* BaSn in Cmcm, (001) surface, 18.9 Å film: PBE (remark: doubtful) DOS within ~0.2 eV of E_F 0.400 states/eV per atom
* Au₉HgSn₂ in C2, (100) surface, 4.4 Å film: PBE (remark: doubtful) DOS within ~0.2 eV of E_F 0.276 states/eV per atom